First-principles data

Q: What does DFT (r2SCAN) give for Gd2O2(CO3) in Cmcm?
A: The gap slope with pressure is 20.7 meV/GPa, the computed gap slope with log volume is -2.74 eV, the computed least direct gap slope with log volume is -2.73 eV, the log moment slope with log volume is 0.02 and the hydrostatic bulk modulus is 132 GPa.

Q: What does DFT (r2SCAN) give for Ba2VSe3F2 in Pnma?
A: The gap slope with pressure is -32.0 meV/GPa, the computed gap slope with log volume is 1.30 eV, the computed least direct gap slope with log volume is 0.84 eV, the log moment slope with log volume is 0.50 and the hydrostatic bulk modulus is 40.5 GPa.